DFT results

* cubic Ta₃Ti (Fm3̄m, no. 225), (110) face, t_film = 7.0 Å: DFT-r2SCAN surface energy 2.4 J/m²
* Ni (Fm-3m), (111) surface, 6.1 Å film: DFT-PBE surface energy 1.9 J/m² [observed: Ni (Fm-3m): mean surface energy 1.9 J/m² (solid-vapour, near melting point)]
* rock-salt CdO, (001) face, t_film = 7.2 Å: DFT-PBEsol (remark: doubtful: it includes the strain energy of another functional's geometry) surface energy 0.8 J/m² [observed: CdO (Fm-3m): mean surface energy 0.5 J/m² (rough surface enthalpy from heat of dissolution of powder, heat of solution calorimetry)]
* Pb2SSe (P4/nmm), (100) surface, 6.4 Å film: DFT-PBEsol surface energy 0.5 J/m²
* monoclinic HfZr₂N₃ (P2₁/m, no. 11), (100) face, t_film = 11.2 Å: DFT-PBE surface energy 2.4 J/m²
* β-Ga2O3 (C2/m), (100) surface, 6.1 Å film: DFT-PBE surface energy 0.4 J/m²
* orthorhombic YNiSi₃ (Cmmm, no. 65), (100) face, t_film = 5.8 Å: DFT-PBEsol surface energy 1.8 J/m²
* tetragonal MoB, (110) face, t_film = 5.5 Å: PET-MAD-S 1.6 (machine-learned potential) surface energy 2.8 J/m²
* monoclinic Hf₃ZrN₄ (C2/m, no. 12), (010) face, t_film = 6.4 Å: PET-OMat-S (machine-learned potential) surface energy 2.3 J/m²
* SrAl2Si2 (P-3m1), (10-11) surface, 6.5 Å film: SevenNet-l3i5 (machine-learned potential) surface energy 0.6 J/m²
* W3Mo (Cmmm), (010) surface, 6.7 Å film: DFT-PBE (remark: doubtful: it includes the strain energy of another functional's geometry) surface energy 3.3 J/m²
* tetragonal SrAgSF (P4/nmm, no. 129), (100) face, t_film = 4.0 Å: DFT-r2SCAN surface energy 0.7 J/m²
* Zr2Ti2VN5 (Immm), (010) surface, 4.4 Å film: PET-OMat-S (machine-learned potential) (remark: not the ground state) surface energy 1.1 J/m²
* hexagonal TaSiC₂ (P6₃mc, no. 186), (101̄0) face, t_film = 5.6 Å: MACE-MPA-0 (machine-learned potential) surface energy 1.5 J/m²
* monoclinic Si₃C₂Ge (C2, no. 5), (100) face, t_film = 10.2 Å: DFT (LDA) (remark: doubtful: it includes the strain energy of another functional's geometry) surface energy 1.2 J/m²
* orthorhombic SrPb (Cmcm, no. 63), (010) face, t_film = 6.2 Å: DFT-PBE surface energy 0.3 J/m²